{"formula": "thermal ALD of Mo on Mo(110) from Mo(CO)6, then NH3, then H2", "case": "doses: 10 Pa for 2 s then 100 Pa for 10 s then 100 Pa for 10 s, with 5 s purges", "xc": "a mean-field microkinetic model on r²SCAN+rVV10//rev-vdW-DF2 (worse than guessing on published processes)", "remark": "this model missed its lab check; the model has no sink for the precursor's carbon, so any that stays limits growth; saturation is unsure, as dense layers rebuild the surface; unlimited, CVD-like growth from an endless supply of gas, with solid C favoured; not yet steady", "net Mo growth per cycle at 400 °C [atoms/nm²]": 43000}
{"formula": "thermal ALD of MoSi2 on Si-terminated hexagonal MoSi2(10-11) from Mo(PF3)6, then SiCl4, then H2", "case": "doses: 10 Pa for 2 s then 100 Pa for 10 s then 100 Pa for 10 s, with 5 s purges", "xc": "a mean-field microkinetic model on r²SCAN+rVV10//rev-vdW-DF2 (worse than guessing on published processes)", "remark": "this model missed its lab check; no growth of MoSi2; that may be false, as this functional puts deposition too far uphill", "net Mo growth per cycle at 100 °C [atoms/nm²]": 0.00, "net Si growth per cycle at 100 °C [atoms/nm²]": 0.00, "net Mo growth per cycle at 200 °C [atoms/nm²]": 0.00, "net Si growth per cycle at 200 °C [atoms/nm²]": 0.00, "net Mo growth per cycle at 300 °C [atoms/nm²]": 0.00, "net Si growth per cycle at 300 °C [atoms/nm²]": 0.00}
{"formula": "thermal ALD of Mo2N on Mo/N-terminated β-Mo2N(001) from Mo(N(CH3)2)4, then NH3, then H2", "case": "doses: 10 Pa for 2 s then 100 Pa for 10 s then 100 Pa for 10 s, with 5 s purges", "xc": "a mean-field microkinetic model on r²SCAN+rVV10//rev-vdW-DF2 (worse than guessing on published processes)", "remark": "this model missed its lab check; the model lacks some of a nitride's states, so a lack of growth may be false; the model has no sink for the precursor's carbon, so any that stays limits growth; saturation is unsure, as dense layers rebuild the surface; no growth of Mo2N; that may be false, as this functional puts deposition too far uphill", "net Mo growth per cycle at 100 °C [atoms/nm²]": 0.00, "net N growth per cycle at 100 °C [atoms/nm²]": 0.00}
{"formula": "thermal ABC-type ALD of Mo5Si3 (A = MoBr4, B = SiH4, C = H2) on Si-terminated Mo5Si3(110)", "case": "doses: 10 Pa for 2 s then 100 Pa for 10 s then 100 Pa for 10 s, with 5 s purges", "xc": "a mean-field microkinetic model on RPBE//rev-vdW-DF2 (worse than guessing on published processes)", "remark": "this model missed its lab check; growth from the precursor alone may be false; some by-products' volatility is assumed; self-limited growth, off the film's composition", "net Mo growth per cycle at 300 °C [atoms/nm²]": 0.90, "net Si growth per cycle at 300 °C [atoms/nm²]": 1.8, "net Mo growth per cycle at 400 °C [atoms/nm²]": 6.7, "net Si growth per cycle at 400 °C [atoms/nm²]": 14}